{"formula": "tetragonal (P42/nmc) HfO2 co-doped with 6.25 at.% Ba and 12.5 at.% Ta (cation basis)", "case": "stress-free, Hf26Ta4Ba2O64 SQS supercell, one configuration", "xc": "r2SCAN+rVV10", "remark": "the tetragonal cell is distorted, and is tetragonal only on average", "mean Born effective charge of Ta [e]": 6.20, "mean Born effective charge of Hf [e]": 5.26, "mean Born effective charge of Ba [e]": 2.88, "mean Born effective charge of O [e]": -2.61}
{"formula": "As_Ga substitutional defect near the Al2O3/In0.5Ga0.5As(001) interface (cation-terminated In0.5Ga0.5As face)", "case": "3.1 Å into the In0.5Ga0.5As from interface 1, the upper cation-terminated (001) face of In0.5Ga0.5As against Al2O3, at a site bonded to 4 As, Fermi level at the VBM of In0.5Ga0.5As, against grey As and α-Ga", "xc": "r2SCAN meta-GGA", "remark": "one site in one model; the defect moves or rebonds away from this site; not checked against measurements", "formation energy (charge 0) [eV]": 2.10}
{"formula": "AlMo3", "sg": "Pm-3n", "case": "Re impurity, chemical potentials bounded by the elemental phases or spontaneous vacancy formation, competing compounds not considered", "xc": "PBEsol on r2SCAN geometries", "remark": "the same calculation in r2SCAN missed its lab check; this route is in doubt", "equilibrium activation energy of diffusion by Mo vacancies, from its most stable site (Mo-rich) [eV]": 6.73, "equilibrium activation energy of diffusion by Mo vacancies, from its most stable site (Al-rich) [eV]": 6.41}
{"formula": "amorphous SiOₓ with x = 1.5 (modelled as Si44O66)", "case": "reaction Si-O + HCl → Si-Cl + H-O of one molecule with one Si-O bond, at one 1.63 Å bond picked for a low product, with the attacked Si bonded to 4 O, and the leaving O to 2 Si at an angle of 153° to the bond, at the transition state", "xc": "r2SCAN+rVV10", "remark": "the glass is a bond-switching model", "imaginary wavenumber with the rest of the glass held still [cm-1]": 159, "distance from the attacked Si to the leaving O [Å]": 1.88, "distance from the attacked Si to the molecule's Cl [Å]": 2.64, "distance from the molecule's Cl to the transferred H [Å]": 1.84, "distance from the leaving O to the transferred H [Å]": 1.03}
{"formula": "Ti on the Si sublattice in amorphous HfO2/amorphous SiO2 between TiN(001) electrodes with 1.7 excess O per square nanometre", "case": "2.8 Å from the electrode's outer plane at interface 2 (with the amorphous SiO2), at a site bonded to 4 O, 8.6×10¹³ per cm²", "xc": "HSE06 hybrid DFT", "remark": "one site in one model", "number of Bader electrons that the electrode gains from the defect": 0.02, "Bader charge of the Ti atom [e]": 2.33}
{"formula": "As2Se3", "sg": "C2/m", "case": "manganese interstitial defect", "xc": "r2SCAN+rVV10", "distance from the Mn atom to its nearest neighbour, Se (charge +2) [Å]": 2.64, "distance from the Mn atom to its nearest neighbour, Se (charge -1) [Å]": 2.39}
{"formula": "amorphous indium-zinc oxide (2:1 In:Zn)", "case": "Zn atom (neighbours O at 1.94, 1.95, 1.99 and 2.00 Å; nearest metal Zn at 2.78 Å; 6.76 Å from the defect) at an O vacancy holding one H (charge 0; as H on metal; the missing O was bonded to 2 In and 2 Zn; nearest metals Zn at 1.8 Å, Zn at 2.1 Å, In at 2.5 Å, In at 2.8 Å and In at 3.1 Å)", "xc": "LAK on r2SCAN geometries", "remark": "a learned potential made the glass; it may ionize in a larger cell; this form is never the stable one in HSE06", "net s spin on the atom (in its PAW sphere) [electrons]": 0.005, "net p spin on the atom (in its PAW sphere) [electrons]": 0.005, "net d spin on the atom (in its PAW sphere) [electrons]": 0.003}
{"formula": "hydrogen interstitial in melt-quenched amorphous InGaZnO4 (3 K/ps)", "case": "168-atom supercell, sample 1", "xc": "r2SCAN + transition-state theory", "remark": "a learned potential made the glass; not checked against measurements", "ratio of the proton's diffusivity to the deuteron's (at 100 °C)": 1.5, "ratio of the proton's diffusivity to the deuteron's (at 200 °C)": 1.5, "ratio of the proton's diffusivity to the deuteron's (at 300 °C)": 1.5}
{"formula": "bixbyite In2O3", "sg": "Ia-3", "case": "cobalt-for-indium substitution, S6 In site, +1 charge, spin-polarized with 1 unpaired electron(s), phonon–carrier scattering neglected, defect density 1e20 cm⁻³", "xc": "HSE06 (partly with r2SCAN force constants) + T-matrix and Boltzmann transport", "remark": "the same calculation in r2SCAN missed its lab check on dopants that give free carriers; the defect's scattering is probably a little low; leaves out scattering by the defect's spin or reorientation; the change in the bonds probably reaches beyond the atoms calculated", "lattice thermal conductivity at 300 K (free paths limited by boundaries to 20 nm) [W/(m K)]": 3.57, "lattice thermal conductivity at 300 K (free paths limited by boundaries to 100 nm) [W/(m K)]": 5.84, "lattice thermal conductivity at 300 K (free paths limited by boundaries to 1000 nm) [W/(m K)]": 9.69}
{"formula": "amorphous indium-gallium oxide (1:2 In:Ga)", "case": "O atom (bonded to 1 In and 2 Ga at 1.82 to 2.05 Å), defect-free quenched configuration #8", "xc": "r2SCAN meta-GGA", "remark": "such values missed their lab check; a learned potential made the glass", "quadrupole coupling C_Q of ¹⁷O [MHz]": 4.83, "field-gradient asymmetry η": 0.43}
{"formula": "a-InGaZnO (In:Ga:Zn = 3:1:2)", "case": "O atom (bonded to 1 In and 2 Zn; 3.20 Å from the defect) at interstitial H (charge -1; as a hydroxyl; nearest metals Ga at 2.4 Å, Ga at 2.5 Å, In at 2.6 Å, In at 2.7 Å and Zn at 3.2 Å)", "xc": "r2SCAN meta-GGA", "remark": "such values missed their lab check; a learned potential made the glass; it may ionize in a larger cell; metals trap two of the electrons, and in HSE06 such forms are almost never as stable as charge +1", "quadrupole coupling C_Q of ¹⁷O [MHz]": 2.42, "field-gradient asymmetry η": 0.58}
{"formula": "Si-O cleavage by H2PO4⁻(aq) in a borosilicate glass model (cluster: Si(OH)3-OB(OH)3⁻)", "case": "extra explicit waters: 3, etchant: 1 M, mechanism: associative", "xc": "ωB97M-V/SMD//B3LYP-D4", "remark": "this method missed its lab check; continuum solvation is poor at so high a charge", "Gibbs energy barrier at 25 °C (largest rise from the reactants or any minimum reached first) [kJ/mol]": 51.9, "log10 of the Eyring rate per bond in s⁻¹ (25 °C, 1 mol/L of etchant)": 3.7, "log10 of the second-order Eyring rate constant per bond in L mol⁻¹ s⁻¹ (25 °C, dilute limit)": 4.6}
{"formula": "Si-O scission of Si((CH2)3NH2)(OH)2-OSiH3 by H3PO4, aqueous phase, low-k or silane-monolayer cluster model", "case": "extra explicit waters: 3, etchant: 1 M, mechanism: associative", "xc": "LC-ωPBE-D3(BJ)/SMD//B3LYP-D4", "remark": "this method missed its lab check; in ωB97M-V/SMD it lies below a neighboring minimum, so is no barrier from that side", "Gibbs energy of the first transition state relative to the separated reactants (Si-O forms, 25 °C) [kJ/mol]": 9.2}
{"formula": "reaction Ti(N(CH3)2)2Cl2* → Ti(CH3NCH2)(N(CH3)2)Cl2* + H* on Si-terminated C54-TiSi2(111) precovered with 17.6 Ti per nm²", "case": "1.36 nm² of surface per periodic cell", "xc": "harmonic transition-state theory on optB88-vdW//rev-vdW-DF2", "remark": "the same calculation in rev-vdW-DF2 missed its lab check on clean surfaces' barriers; the program warned about an electronic state; an adsorbed state may be short-lived; it may split as it lands; may be too fast, as any rise to the separated fragments isn't counted", "log10 of the forward rate constant in s⁻¹ (200 °C)": 8.7, "log10 of the forward rate constant in s⁻¹ (300 °C)": 9.5, "log10 of the forward rate constant in s⁻¹ (400 °C)": 10.0}
{"formula": "alpha-Al2O3", "sg": "R-3c", "case": "Ga on Al's site next to N on O's site, in its lowest form at each charge", "xc": "HSE06 hybrid DFT", "remark": "the supercell may bias an open shell's anisotropy; not checked against measurements", "change in formation energy at a hydrostatic volume change of -1.5% (charge 0) [meV]": 127, "change in formation energy at a hydrostatic volume change of +1.5% (charge 0) [meV]": -124, "change in formation energy at -2% biaxial strain in the (001) plane (charge 0) [meV]": 283, "change in formation energy at +2% biaxial strain in the (001) plane (charge 0) [meV]": -287, "change in formation energy at -1% strain under uniaxial stress along [100] in the most favourable orientation (charge 0) [meV]": 32, "change in formation energy at +1% strain under uniaxial stress along [100] in the most favourable orientation (charge 0) [meV]": -74}
{"formula": "SiCl4 adsorbed on Ni/Si-terminated NiSi(111) precovered with 1.9 dmap per nm²", "case": "1.54 nm² cell, dmap: 1-dimethylamino-2-propoxide", "xc": "r2SCAN+rVV10//rev-vdW-DF2", "remark": "the same calculation in rev-vdW-DF2 missed its lab check on clean surfaces; the layer has a lower arrangement that the search missed; the clean surface's cell may differ in width", "change in adsorption energy from the clean surface (positive if weaker) [eV]": -0.03}
{"formula": "freestanding HfO2 membrane with (112) faces and 8 cation layers, derived from the tetragonal P42/nmc polymorph", "case": "reference cell for hkl: 3.6 × 3.6 × 5.2 Å, adsorbate loading per face: 1 H2O per 36 Å²", "xc": "one-shot HSE06 on r2SCAN+rVV10 orbitals and geometries", "remark": "the same calculation in r2SCAN+rVV10 missed its lab check; the bare film is only metastable; it may have no barrier to the lower form; only metastable", "energy change from the bare film (per H2O taken up, negative if favorable) [eV]": -2.611}
{"formula": "Be/Ge co-doped zinc-blende AlN (4.17% Be and 4.17% Ge, as fractions of cation sites)", "case": "stress-free, Al44Be2Ge2N48 SQS supercell, one configuration", "xc": "DFT-LDA", "remark": "not checked against measurements", "energy relative to the wurtzite phase [meV per formula unit]": 49.4}
{"formula": "gas-phase protolysis WH(CH3O)Cp2 + CH3OH → W(CH3O)2Cp2 + H2", "xc": "ωB97X-D3(BJ)", "activation entropy at 298 K and 1 bar (from separated reactants, singlet path) [J/(mol K)]": -145.4, "zero-point contribution to the activation enthalpy (from separated reactants, singlet path) [kJ/mol]": -14.0}
{"formula": "SiH4 adsorbed on Mo(321) with an Cl precoverage of 7.2 nm⁻²", "case": "1.11 nm² of surface per periodic cell", "xc": "rev-vdW-DF2", "remark": "this method missed its lab check on clean surfaces; an adsorbed state may be short-lived; it may split as it lands", "adsorption energy (negative if bound) [eV]": -0.90}
{"formula": "(100)-oriented Si slab with a 2×1 reconstruction and every dimer atom singly terminated by F", "case": "recoil ejection of SiF from the surface, kick 50° from the outward normal at a random open azimuth to the group SiF as a whole, which has 3 Si-Si bonds to the surface and whose Si lies 1.51 Å below the highest atom, 1.18 nm² cell at 0 K, one trajectory after a recoil of 7.925 eV, the departing fragment being the kicked atoms with any ligands that hung on them, less any that have broken away", "xc": "r2SCAN molecular dynamics", "remark": "may be off, as the trajectory didn't conserve energy well", "magnetic moment within the departing fragment's atomic spheres (at 226.94 fs) [μB]": 0.00, "magnetic moment within the departing fragment's atomic spheres (at 282.51 fs) [μB]": 0.00}
{"formula": "Ta replacing Hf near the interface of an amorphous HfO2 layer on amorphous SiO2", "case": "a-HfO2 side, 0.1 Å from interface 2, site with 7 O nearest neighbors", "xc": "r2SCAN meta-GGA", "remark": "one site in one model; one charge is only metastable; the glass itself may hold the carrier; includes a wider rearrangement of the stack; not converged with the cell's size; the same calculation in HSE06 missed its lab check", "transition level above valence band of amorphous HfO2 (-3/-4) [eV]": 4.62}
{"formula": "aqueous-phase H2O2 oxidation of the Si-Si bond in a SiF3-Si(GeH3)3 cluster representing SiGe", "case": "with 3 extra water molecules treated explicitly, 1 mol L⁻¹ etchant, oxidation via a multistep mechanism", "xc": "ωB97M-V/C-PCM//B3LYP-D4", "remark": "this method missed its lab check", "Gibbs energy barrier at 25 °C (largest rise from the reactants or any minimum reached first) [kJ/mol]": 74.9, "log10 of the Eyring rate per bond in s⁻¹ (25 °C, 1 mol/L of etchant)": -0.3}
{"formula": "cubic InP", "sg": "F-43m", "case": "barium-for-indium substitution, in the q = -1 charge state", "xc": "r2SCAN meta-GGA", "remark": "rough, as an atom is too loosely held to be harmonic; its structure depends on the supercell's size", "stretching force constant between Ba and P (the 4 nearest P) [eV/Å²]": 4.8}
{"formula": "Ti5Si3", "sg": "P6_3/mcm", "case": "vacancy-assisted yttrium migration, on the Ti sublattice, in a pair with one Ti vacancy", "xc": "PBEsol on r2SCAN geometries", "remark": "not checked against measurements; an upper bound; activation energies built on it missed their lab check", "migration barrier (along [001]) [eV]": 2.79, "upper bound on the migration barrier (in all three dimensions) [eV]": 4.13, "top of the highest hop in which the guest moves (above the lowest guest-vacancy pair) [eV]": 1.55}
{"formula": "C", "sg": "Fd-3m", "case": "Be on C's site next to Mg on C's site, charge 0, spin 1, about C3v symmetry", "xc": "HSE06 hybrid DFT", "net spin on all the Be atoms [electrons]": 0.00, "net spin on all the C atoms [electrons]": 1.90, "net spin on all the Mg atoms [electrons]": 0.10}
{"formula": "ZrHfO4", "sg": "Pc", "case": "rhodium-for-hafnium substitution, net magnetization 2 μB (q = +1), 1 μB (q = 0)", "xc": "DD-r2SCAN", "transition level above valence band (+1/0) [eV]": 1.42, "transition level below conduction band (+1/0) [eV]": 4.91}
{"formula": "α-quartz SiO2(0001) surface with 9.7 geminal silanols/nm²", "case": "band of the antisymmetric C-H stretch of CH3 bonded to Si (6 modes per cell) at the reacting site after the step O-H* + SiMe3(NMe2) → O-SiMe3* + HNMe2, cell covering 1.4 square nanometres", "xc": "r2SCAN+rVV10", "remark": "the product may have lower forms", "mean length of the stretching bonds [Å]": 1.094, "Cartesian force constant between the bond's two atoms (along the bond) [eV/Å²]": 30.1}
{"formula": "zinc-blende GaAs", "case": "complex of a nitrogen-for-arsenic substitution and a magnesium-for-gallium substitution, charge -1, atom: Ga with 1 N at 2.02 Å and 3 As at 2.48 to 2.53 Å, 2.0 Å from the defect", "xc": "r2SCAN meta-GGA", "Bader charge of Ga (ground state) [e]": 0.88, "change in the Bader charge of Ga (from the perfect crystal) [e]": 0.21}
{"formula": "a single Hf adatom at an A step (with a square microfacet) of Pd(111)", "xc": "transition-state theory on RPBE with PBEsol's prefactor", "remark": "the same calculation in r2SCAN+rVV10 missed its lab check on barriers; the adatom is metastable, as it's lower once it enters or rearranges the surface; the slab's magnetism may be an artefact", "rate per path of hopping along the step's foot (25 °C) [s⁻¹]": 170, "rate per path of hopping along the step's foot (100 °C) [s⁻¹]": 19000, "rate per path of hopping along the step's foot (250 °C) [s⁻¹]": 4.1e+06, "rate per path of hopping along the step's foot (400 °C) [s⁻¹]": 8.1e+07}
{"formula": "clean GaAs(110)", "case": "neutral Si atom on As's site, 1.35 nm² cell", "xc": "rev-vdW-DF2//r2SCAN+rVV10", "remark": "r2SCAN+rVV10 missed its lab check", "segregation energy from the sixth atomic layer to the top atomic layer (negative if favourable) [eV]": 0.34, "segregation energy from the sixth atomic layer to the second atomic layer (negative if favourable) [eV]": 0.01, "segregation energy from the sixth atomic layer to the third atomic layer (negative if favourable) [eV]": 0.03, "segregation energy from the sixth atomic layer to the fourth atomic layer (negative if favourable) [eV]": -0.01}
{"formula": "gas-phase abstraction MoH2(EtCp)2 + OH → MoH(EtCp)2 + H2O", "xc": "PBE0-D3(BJ)//ωB97X-D3(BJ)", "remark": "the same calculation in ωB97M-V missed its lab check on transition metals' reaction enthalpies", "reaction enthalpy at 298 K [kJ/mol]": -207.4}